First-principles data

low-density amorphous structure of InGaZnO4 at 5.24 grams per cubic centimetre, H atom (of a hydroxyl; nearest O at 0.973 and 2.17 Å; its O has In at 2.17 Å (which has 6 O), In at 2.17 Å (6 O)) at interstitial H (charge +1; as a hydroxyl; nearest metals In at 2.4 Å, In at 2.6 Å, Ga at 2.9 Å, Ga at 3.0 Å and Zn at 3.2 Å) | LAK on r2SCAN geometries (remark: such values missed their lab check, which had only other elements; a learned potential made the glass) | ²H quadrupole coupling constant C_Q 0.279 MHz | electric-field-gradient (EFG) asymmetry η 0.06